First-principles data

1. GaN(0001) (initially 0.75 ML NH2 + 0.25 ML NH3 filling the Ga top sites) with 2.9 F atoms per nm² in place of NH2, removal of one surface atom as GaF3(g), 1.05 nm^2 surface supercell: rev-vdW-DF2//r²SCAN+rVV10 (remark: not checked against measurements; an upper bound; the polar slab has an unscreened field) removal energy (at the easiest site found, with any ligands taken from the surface) 8.22 eV
2. initially clean Si(100)-p(2×2) with buckled dimers after adsorption of 1.7 HBr molecules per nm², removal of one surface atom as SiBr(g), 1.18 nm^2 surface supercell: r²SCAN+rVV10 (remark: not checked against measurements; an upper bound) removal energy (at the easiest site found, with any ligands taken from the surface) 6.24 eV
3. (101)-oriented anatase-phase TiO2 with HCl adsorbed on its previously bare surface at an areal density of 5.2 nm⁻², removal of one surface atom as H2O(g), 1.16 nm^2 surface supercell: r²SCAN+rVV10 (remark: not checked against measurements; an upper bound) removal energy (at the easiest site found, with any ligands taken from the surface) 1.64 eV
4. initially bare amorphous InGaZnO4, after adsorbing 7.7 HBr per nm², removal of one surface atom as ZnBr2(g), 1.16 nm² cell: rev-vdW-DF2//r²SCAN+rVV10 (remark: not checked against measurements; a rebuilt layer, which a real surface needn't reach; an upper bound; one patch of a glass that a learned potential made) removal energy (at the easiest site found, with any ligands taken from the surface) 1.63 eV
5. initially clean Cu(110) after adsorption of 8.4 F atoms per nm², removal of one surface atom as Cu(g), 0.72 nm^2 surface supercell: RPBE//r²SCAN+rVV10 (remark: not checked against measurements; an upper bound) removal energy (at the easiest site found, with any ligands taken from the surface) 3.18 eV
6. initially bare Al(110), after adsorbing 2.2 H per nm², removal of one surface atom as AlH(g), 0.90 nm² cell: r²SCAN+rVV10 (remark: not checked against measurements; an upper bound) removal energy (at the easiest site found, with any ligands taken from the surface) 3.11 eV
7. AlN(0001), with NH2 on three in four of the top Al atoms and NH3 on the rest, after replacing 6.0 NH2 per nm² by Br, removal of one surface atom as AlBr3(g), 1.00 nm² cell: rev-vdW-DF2//r²SCAN+rVV10 (remark: not checked against measurements; a rebuilt layer, which a real surface needn't reach; an upper bound; the polar slab has an unscreened field) removal energy (at the easiest site found, with any ligands taken from the surface) 3.34 eV
8. F/Ge(100), coverage 7.8 F nm⁻², adsorbed on the clean p(2×2) buckled-dimer reconstruction, removal of one surface atom as GeF2(g), 1.28 nm^2 surface supercell: RPBE//r²SCAN+rVV10 (remark: not checked against measurements; a rebuilt layer, which a real surface needn't reach; an upper bound) removal energy (at the easiest site found, with any ligands taken from the surface) 0.52 eV
9. initially bare InP(110), after adsorbing 4.1 H per nm², removal of one surface atom as InH(g), 1.47 nm² cell: r²SCAN+rVV10 (remark: not checked against measurements; an upper bound) removal energy (at the easiest site found, with any ligands taken from the surface) 4.16 eV
10. initially bare Ir(111), after adsorbing 15.7 F per nm², removal of one surface atom as IrF4(g), 0.76 nm² cell: rev-vdW-DF2//r²SCAN+rVV10 (remark: not checked against measurements; an upper bound) removal energy (at the easiest site found, with any ligands taken from the surface) 4.01 eV
11. initially bare monoclinic HfO2(-111), after replacing 1.5 O per nm² by 2 F each, removal of one surface atom as HfF4(g), 1.31 nm² cell: rev-vdW-DF2//r²SCAN+rVV10 (remark: not checked against measurements; an upper bound) removal energy (at the easiest site found, with any ligands taken from the surface) 7.16 eV
12. initially bare Ru(0001), after adsorbing 1.3 F per nm², removal of one surface atom as Ru(g), 0.76 nm² cell: RPBE//r²SCAN+rVV10 (remark: not checked against measurements; an upper bound) removal energy (at the easiest site found, with any ligands taken from the surface) 7.11 eV